First-principles data

## Co4CuAl5 (space group P4/mmm), (110) surface, 8.0 Å film
DFT-PBEsol results
work function: 4.9 eV

## TbRh2Ge2 (space group I4/mmm), (100) surface, 8.2 Å film
DFT-HSE06 results
calculated band gap: 0.0 eV

## tetragonal ordered Cd$_{0.4}$Hg$_{0.4}$Zn$_{0.2}$S (space group I$\bar{4}$m2, #119), As$_{\mathrm{S}}$ (next to 2 Hg and 2 Zn), 20% As
DFT-r2SCAN results
lattice constant a: 4.023 Å
lattice constant c: 30.63 Å
mean distance from the doped site to its 4 nearest neighbours: 2.544 Å
change in volume per atom: 1.793 %

## rhombohedral YSc$_{2}$Pd$_{4}$Zn(11$\bar{2}$0) slab (space group R$\bar{3}$m, #166), 6.8 Å film
DFT-HSE06 results
remark: doubtful: it includes the strain energy of another functional's geometry
surface energy: 1.2 J/m2